Calculated properties

At the LDA level, an antiparallel bilayer of WGe2N4 in AbBcBbA AcCbCcA stacking (registry given bottom first, anions in caps) (remark: not checked against measurements) shows an energy of this stacking minus that of AbBcBbA BaAcAaB stacking of 77.38 meV per unit cell and a vertical distance between the nearest atomic planes of adjacent layers of 3.557 Å.
According to HSE06-D3(BJ)//r2SCAN+rVV10 with a ωB97M-V cluster correction, the etch step (*O)3Si(OH) + HF(g) + H2O(g) → (*O)2SiF(OH) + *OH + H2O(g) (HF breaking the Si-O back bond, with H2O as the proton's relay) on amorphous SiO<sub>2</sub> surface bearing 1.4 free OH groups per square nanometer (reaction site: Si, initial bonds to O: 1.62, 1.64, 1.64 and 1.66 Å, bond broken: 1.66 Å, cell area: 1.45 nm²) (remark: r2SCAN+rVV10 missed its lab check on barriers; a lower path may exist; one patch of a glass that a learned potential made; one site of one small amorphous model; the saddle covers only part of the step; the surface is metastable, as it has a lower form) has an E<sub>a</sub> (from the adsorbed state) of 0.48 eV, a transition state energy E<sub>TS</sub> referenced to the free reactants of -0.62 eV, a reverse activation energy relative to the adsorbed products of 2.15 eV and an effective barrier (largest energy rise from an earlier to a later state along the pathway, including desorption) of 0.60 eV.
At the r2SCAN+rVV10 level, a surface Ga atom (bonded to 4 O; 0.1 Å below the adsorbate-free surface's top heavy atom; one of 2 alike) beside reacted SiHMe3 (split into C3H9Si (on O) and H (on Ga)) on β-Ga<sub>2</sub>O<sub>3</sub> (010) surface without adsorbates (areal coverage of 0.73 per square nanometer) (remark: the surface is metastable, as it has a lower form; other products may be lower) shows a smallest bonded Ga–O distance of 1.79 Å and a max. Ga-O bond distance of 1.97 Å.
According to PBEsol ΔSCF on HSE06 geometries, a Si atom (bonded to 4 Si at 2.35 to 2.36 Å; 5.8 Å from the defect's centre; 7.2 Å into the Si from the interface) at interstitial H (charge -1; 7.4 Å into the Si from the interface) in a stack of Al<sub>2</sub>O<sub>3</sub>/Si(001) interface (remark: atoms' shifts narrowly missed their lab check; one small model of the interface; the frozen core made Si's shifts 12% too large in test molecules) has a ΔBE (Si 2p, same atom, with defect minus without) of -0.22 eV, an initial-state part of the defect-induced Si 2p BE shift (same atom, with vs. without the defect) of -0.22 eV and a final-state (screening) contribution to the Si 2p binding energy shift relative to the same atom in the defect-free structure of 0.00 eV.
According to HSE06+rVV10 on r2SCAN+rVV10 geometries, single Sr atom on freestanding 1H-MoSe<sub>2</sub> monolayer with one Se vacancy in the top Se layer (deposited from above, final relaxed position, 80 atoms in the periodic sheet) has a highest occupied level relative to vacuum on the atom side of -4.92 eV and a LUMO energy relative to the vacuum level on the atom's side of -3.46 eV.
According to ωB97M-V//ωB97X-D3(BJ), the gas-phase ligand exchange Ir(Me-amd)(CO)2 + Al(CH3)3 → Ir(CH3)(CO)2 + Al(Me-amd)(CH3)2 (Me-amd: N,N'-dimethylacetamidinate) (remark: not checked against measurements) has a ΔH of reaction at 298 K of 28.0 kJ/mol, a Gibbs free energy of reaction at 100 °C and 1 bar of 25.5 kJ/mol, a Gibbs free energy of reaction at 200 °C and 1 bar of 23.9 kJ/mol, a Gibbs free energy of reaction at 300 °C and 1 bar of 22.0 kJ/mol and a Gibbs free energy of reaction at 400 °C and 1 bar of 20.0 kJ/mol.
According to HSE06 on r2SCAN geometries, a Ga atom (bonded to 4 O; 2.55 Å from the defect) at interstitial H (charge +1; as a hydroxyl; nearest metals Ga at 2.4 Å, In at 2.5 Å, Ga at 2.5 Å, Ga at 2.8 Å and Ga at 3.0 Å) in amorphous In-Ga-Zn oxide (In:Ga:Zn = 2:3:1) (remark: such values missed their lab check; a learned potential made the glass; includes a lasting rearrangement of the glass) has a NQCC C_Q for Ga-71 of 16.0 MHz.
According to HSE06, Li on Ga's site next to Zn on Ga's site in wurtzite GaN (space group P63mc) (charge -1, spin 1, about Cs symmetry, nucleus: Ga with 4 N at 1.92 to 1.95 Å, 1.95 Å from the atom with the most spin) (remark: the isotropic part lacks core polarization) has a smallest-magnitude principal value of the ⁶⁹Ga hyperfine tensor of -45.7 MHz, an intermediate-magnitude principal value of the ⁶⁹Ga hyperfine tensor of -48.8 MHz and a ⁶⁹Ga principal hyperfine coupling constant (largest in magnitude) of -50.0 MHz.
At the LAK on r2SCAN geometries level, an O atom (bonded to 2 In and 1 Zn; to 3 In and 1 Zn without the defect; 3.04 Å from the defect) at an O vacancy holding one H (charge -1; as H on metal; the missing O was bonded to 3 In; nearest metals In at 2.1 Å, In at 2.2 Å, In at 2.3 Å, Zn at 3.1 Å and Zn at 3.2 Å) in amorphous In-Zn oxide (In:Zn = 1:1) (remark: such values missed their lab check; a learned potential made the glass; it may ionize in a larger cell; metals trap two of the electrons, and in HSE06 such forms are almost never as stable as charge +1) shows a C_Q(¹⁷O) of 1.57 MHz.
At the r2SCAN+rVV10 level, the reaction NH2* + MeOH → OMe* + NH3 (surface group's replacement) on amorphous Si2N2O with 1.7 NH2, 3.4 OH and 3.4 NH per nm² (in-plane supercell area of 1.18 nm²) (remark: not checked against measurements; one patch of a glass that a learned potential made) shows an energy of reaction ΔE<sub>r</sub> at the most favourable site studied (reactants and products both separated) of -0.62 eV.
At the r2SCAN level, B at the Σ11 (113)[1-10] symmetric tilt grain boundary in bcc W (1 solute atom per 1.00 nm²) (remark: only its sign was checked against measurements) shows a change in Griffith work of interfacial separation per solute atom (Rice-Wang, negative if embrittling), solute at the energetically preferred site on either fracture surface of 0.60 eV and a change in work of separation per unit area (solute at its most stable site on either fracture surface) of 0.10 J/m².
At the PBEsol ΔSCF on r2SCAN geometries level, a vanadium-on-silicon substitution paired with a carbon self-interstitial in 4H-silicon carbide (4H polytype, charge -1, on the Si site with 4 C at 1.88 to 1.89 Å and the C site with 4 Si at 1.89 Å, atom: C with 1 C at 1.39 Å and 1 V at 1.63 Å, part of the defect) (remark: such values missed their lab check) shows a C 1s XPS chemical shift vs. the mean of all carbon sites in the defect-free crystal of -1.24 eV.
According to r2SCAN, an O atom (bonded to 3 In and 1 Ga; 3.95 Å from the defect) at interstitial H (charge -1; as a hydroxyl; nearest metals Zn at 2.6 Å, Ga at 2.7 Å, In at 2.7 Å, In at 2.7 Å and Zn at 3.1 Å) in amorphous multicomponent oxide with In, Ga and Zn cations in a mole ratio of 2:1:1 (remark: not checked against measurements; a learned potential made the glass; it may ionize in a larger cell; metals trap two of the electrons, and in HSE06 such forms are almost never as stable as charge +1; without the cell's charged background, about 0.2 eV higher per unit of positive charge; with the core hole its sign may differ) has an initial-state O 1s core-level binding energy shift relative to the O average in the defect-free film of 0.10 eV and an initial-state O 1s core-level binding energy shift relative to the same atom in the defect-free structure of -0.02 eV.
At the RPBE//rev-vdW-DF2 level, the reaction IrCp(CO)2* → Ir(CO)2* + (Cp)* on Ir(111) precovered with 1.9 (Cp) per nm² (in-plane cell area 1.61 nm²) (remark: the layer has a lower arrangement that the search missed) shows a transition-state energy relative to the gas-phase reactant of 0.28 eV and a ΔΔE_TS (covered − clean, each vs. gas phase) of 1.21 eV.
At the LDA level, a one-layer CuSbP<sub>2</sub>Se<sub>6</sub> sheet adopting the CuInP<sub>2</sub>S<sub>6</sub> structure (coherent reversal path at constant lattice) (remark: not checked against measurements) shows a switching barrier of 27.84 meV per 10-atom cell.
According to RPBE//rev-vdW-DF2, the reaction Mo(CH2CHCH2)Cp(CO)2* + O* → Mo(CH2CCH2)Cp(CO)2* + OH* on Mo(321) precovered with 10.8 O per nm² (in-plane cell area 1.67 nm²) (remark: an adsorbed state may be short-lived; it may split as it lands; the barrier may be far too high, as the path may not begin at the reactant's lowest pose) has a ΔE‡ from the separately adsorbed reactants of 4.79 eV.
According to r2SCAN, an O atom (bonded to 2 Ga and 1 Zn; 2.92 Å from the defect) at interstitial H (charge -1; as a hydroxyl; nearest metals Zn at 2.5 Å, Ga at 2.5 Å, Ga at 2.5 Å, Ga at 2.6 Å and Ga at 2.8 Å) in a-GaZnO (Ga:Zn = 5:1) (remark: not checked against measurements; a learned potential made the glass; metals trap two of the electrons; includes a lasting rearrangement of the glass; without the cell's charged background, about 0.2 eV higher per unit of positive charge; with the core hole its sign may differ) has an initial-state O 1s core-level binding energy shift relative to the O average in the defect-free film of -0.53 eV and an initial-state O 1s core-level binding energy shift relative to the same atom in the defect-free structure of -0.36 eV.
According to transition-state theory on RPBE with PBEsol's prefactor, a single Sb adatom at a B step (with a triangular microfacet) of Ru(0001) (remark: the same calculation in r2SCAN+rVV10 missed its lab check on barriers; the prefactor is assumed, and may be tenfold off) has a per-path rate constant for interlayer exchange down the step at 25 °C of 0.00038 s⁻¹, a per-path rate constant for interlayer exchange down the step at 100 °C of 0.54 s⁻¹, a per-path rate constant for interlayer exchange down the step at 250 °C of 2100 s⁻¹ and a per-path rate constant for interlayer exchange down the step at 400 °C of 210000 s⁻¹.
According to PBEsol on rescaled r2SCAN geometries, a free-standing 1.17 nm thick (111) film of HfN (space group Fm-3m) (9 atomic layers, both faces Hf-terminated, 300 K, current along [10-1]) (remark: not checked against measurements; functionals differ widely on its moments; another spin state competes) has a ballistic Landauer conductance per width of 14.2 G₀/nm, a ballistic conductance per unit area of 0.942 ×10¹⁵ S/m², a conductance per unit cross section relative to bulk in the ballistic limit of 0.805 and an electrical conductivity normalized to the bulk value for the same constant relaxation time of 0.272.
At the r2SCAN+rVV10 level, one Ar atom on free-standing monolayer 1H-WSe2 with one Se vacancy in the upper face (in its well within the opening) (remark: new bonds form within the sheet; an electronic state is unsure) shows a height above the sheet's mid-plane of 3.00 Å, a radial distance from the surface normal through the defect centre of 0.08 Å, an atoms-in-molecules (Bader) charge of the argon atom of -0.01 e, a distance from the guest Ar to the nearest Se atom in the sheet of 3.77 Å, a distance from the guest Ar to the nearest W atom in the sheet of 4.43 Å and a mean in-plane displacement of the closest Se atoms away from the guest (opening widening) of 0.20 Å.
At the r2SCAN+rVV10 level, the etch step (*N)3Si(OH) + H2O(g) + H2O(g) → (*N)2Si(OH)2 + *NH + H2O(g) (H2O breaking the Si-N back bond, with a second H2O as the proton's relay) on amorphous Si3N4 with 4.3 NH2 and 4.3 NH per nm² (at the Si that starts bonded to O at 1.65, N at 1.74, N at 1.75 and N at 1.77 Å, whose 1.75 Å bond breaks, 1.16 nm² cell) (remark: one patch of a glass that a learned potential made; one site of one small amorphous model; the surface is metastable, as it has a lower form) shows a theoretical thin-slab bandgap (before the etch step, surface states included) of 3.82 eV and a theoretical band gap of the thin slab at the transition state, including surface states of 3.55 eV.
At the r2SCAN+rVV10 level, a freestanding (110)-oriented rutile GeO<sub>2</sub> (P42/mnm) film 4 cation layers thick (2×1 supercell, 2 HF adsorbed on each surface per 36 Å² cell) (remark: not checked against measurements) shows an average Bader charge on the cations of cation plane 1, counting inwards from the surface (mean of the two sides) of 2.60 e and an average Bader charge on the cations of cation plane 2, counting inwards from the surface (mean of the two sides) of 2.59 e.
According to r2SCAN, Sn substituting for Ga near the a-HfO<sub>2</sub>/a-InGa<sub>3</sub>Zn<sub>2</sub>O<sub>8</sub> interface (2.6 Å into the amorphous InGa3Zn2O8 from interface 1, at a site bonded to 4 O, Fermi level at the VBM of amorphous InGa3Zn2O8, against grey Sn and α-Ga) (remark: one site in one model; not checked against measurements) has a defect formation energy E<sub>f</sub> for q = +1 of -0.13 eV.
According to r2SCAN, P-4m2 GaAlAs<sub>2</sub> doped with 1.4×10²¹ cm⁻³ Mg (12.5% of the Ga sites) (ordered alloy supercell, periodic charge-neutral doping, pristine r2SCAN lattice constants, SOC not included) (remark: the same calculation in HSE06 missed its lab check) has an energy upshift ΔE of the fundamental absorption edge of 0.522 eV, a hole optical mass of 0.561 mₑ and an unscreened Drude plasma energy of 1.83 eV.